Simulation summary

crystal  space group  system  functional  remark  highest-frequency Γ mode without LO–TO splitting [1/cm]
hcp Co  P63/mmc  at 10 GPa  PET-OMat-S (machine-learned potential)  without LO-TO splitting  353
Al2NP  P3m1  +2.4% uniaxial strain along [1-100], other dimensions held  PET-OMAD-S (machine-learned potential)  without LO-TO splitting  628
double perovskite Cs2AgInF6  Fm-3m  -  GGA-PBEsol  without LO-TO splitting  472
Ir2PtNiSi4  Pm  -  SevenNet-0 (machine-learned potential)  without LO-TO splitting  343